## one Cs atom on a substrate-free 1T-PtS2 single layer with an isolated S vacancy in the upper atomic plane of S
rev-vdW-DF2 on r2SCAN+rVV10 geometries results
remark: not checked against measurements
penetration barrier from above, relative to the landing site: 6.31 eV
out-of-plane diffusion barrier across the sheet from the bottom side, from the landing site: 6.01 eV

## one Rh atom on a substrate-free 1T-PtSe2 single layer with an isolated Se vacancy in the upper atomic plane of Se
HSE06+rVV10 on r2SCAN+rVV10 geometries results
remark: not checked against measurements; from below, a trap on the path costs more to leave
penetration barrier from above, relative to the landing site: 2.44 eV
out-of-plane diffusion barrier across the sheet from the bottom side, from the landing site: 0.98 eV